DFT results

[r2SCAN+D3(BJ)-ATM] RuNbO4 [#113], (100) surface, slab thickness = 9.6 Å (remark: doubtful: so small a gap may close between the k-points): calculated energy gap = 0.02 eV
[r²SCAN] LaScC [#59], barium dopant on a lanthanum site, on 1 of 12 sublattice sites: length of lattice vector a = 3.577 angstrom, b-axis lattice constant = 4.623 angstrom, cell length c = 8.604 angstrom, ⟨d⟩ from the doped site to its 2 NNs = 2.953 angstrom, ΔV_atom/V_atom = 1.647 %
[BEEF-vdW] CuNbO3 [#2] (remark: doubtful: it includes the strain energy of another functional's geometry): formation energy = -1.95 eV atom⁻¹
[r²SCAN] ZrRuSb [#216], lead dopant on an antimony site, 12.5% Pb-doped: length of lattice vector a = 6.329 angstrom, ⟨d⟩ from the doped site to its 4 NNs = 2.790 angstrom, ΔV_atom/V_atom = 0.697 %
[r²SCAN] VMo4Si3 [#140], (101) surface, slab thickness = 10.7 Å: average DOS within approximately ±0.2 eV of the Fermi level = 0.765 states/eV per atom
[PET-OMat-S+D3(BJ) (machine-learned potential)] Ba2ScAsO6 [Fm-3m], Ge substituting for As, 1 in 4: ΔE_sub = -0.14 eV
[PBEsol0] Sr4Ti3O10 [I4/mmm], Ga substituting for Ti (site 2 of 2), 16.7% Ga (remark: doubtful): maximum atom-resolved spin moment = 0.089 μB
[HSE06] WMo2Ru5 [Fmm2], neutral Ru-on-Mo antisite, 32-atom cell: average DOS within approximately ±0.4 eV of the Fermi level = 0.585 states/eV per atom